We ran r2SCAN meta-GGA on SnGe (P-3m1) (+0.8% biaxial strain in the (0001) plane) and found that its cell volume per atom is 29 A^3/atom.

We ran PET-MAD-S 1.6 (machine-learned potential) on MgAgAs (No. 129) (using the MgAgSb cell parameters) and found that its lowest zone-centre optic mode frequency (negative when imaginary) is -61.61 1/cm.

We ran DFT (PBEsol) on Cd4ZnTe5 (No. 119) and found that its conduction-band effective mass is 0.06 m₀.

When Mg2AgGaS4 (No. 121) is calculated with r²SCAN+rVV10+SOC, the theoretical smallest valence-to-conduction band gap at the same k-point is 2.706 eV.